Calculations on interstitial fluorine in amorphous indium gallium zinc oxide (In:Ga:Zn = 4:1:1) (site where it relaxes to a fluoride ion in the -1 charge state, F coordinated to two Zn (2.01, 2.15 Å) and one In (2.26 Å), Fermi level at the CBM, referenced to ½F₂) with DD-PBE0 (remark: a learned potential made the glass; not checked against measurements; one site in one model) yield a formation energy in charge state -1 of -3.40 eV.

With r2SCAN, we obtain for an interstitial N2 molecule in amorphous InGaZnO4 (mean over sites beside voids, Fermi level at the conduction band minimum, against N2 gas) (remark: a learned potential made the glass; not checked against measurements; without dispersion) a formation energy in charge state 0 of 0.85 eV.